Simulation summary

With transition-state theory on optB88-vdW//r²SCAN+rVV10, we obtain for the reaction O-H* + Ru(EtCp)2 → O-Ru(EtCp)* + EtCpH (Ru(EtCp)2 = bis(ethylcyclopentadienyl)ruthenium) at a full inhibitor layer of CF3COOH (bound by CF3COOH + OH* → C2O2F3* + H2O; 3.4 per nm²) on amorphous SiO2 with 4.1 OH/nm² (lateral cell area 1.45 nm², under 10 Pa of gas) (remark: not checked against measurements; a higher saddle may lie on the way; crowded by its periodic images; from a constrained structure, not a true saddle; one patch of a glass that a learned potential made; the separated products may be too high; the slab has a lower form; with estimated vibrations) a common logarithm of the net per-site reaction rate in s⁻¹ at 150 °C, competition from other reactions ignored of -33.0, a common logarithm of the net per-site reaction rate in s⁻¹ at 250 °C, competition from other reactions ignored of -27.3 and a common logarithm of the net per-site reaction rate in s⁻¹ at 350 °C, competition from other reactions ignored of -23.4.